Computed values

molybdenum diphosphide (MoP2) (space group C2/m), (100) facet, 3.7 Å thick by PET-OMAD-S (machine-learned potential) -> surface energy 1.62 J/m²
palladium (Pd), (110) facet, 4.1 Å thick by GGA-PBE (remark: doubtful: it includes the strain energy of another functional's geometry) -> surface energy 1.60 J/m² [experimental value: Pd (fcc, Fm-3m): mean surface energy 2.1 J/m²]
(100) orthorhombic iron diselenide surface, 21.2 Å thick by LDA (remark: doubtful: it includes the strain energy of another functional's geometry) -> surface energy 1.91 J/m²
VO2 (space group Pnma), (001) surface, 16.8 Å film by WC (remark: doubtful: it includes the strain energy of another functional's geometry) -> surface energy 1.08 J/m²
(0001) WPb2 surface (space group P6_222), 5.1 Å thick by GGA-PBE -> surface energy 0.36 J/m²
Si2CGe (space group P3m1), (11-20) surface, 5.1 Å film by GGA-PBEsol -> surface energy 0.72 J/m²
In5Sb4Bi (space group Imm2), (100) surface, 7.0 Å film by AM05 (remark: doubtful: it includes the strain energy of another functional's geometry) -> surface energy 0.40 J/m²
CoB (space group Pnma), (100) surface, 7.6 Å film by rVV10 (remark: doubtful: it includes the strain energy of another functional's geometry) -> surface energy 3.22 J/m²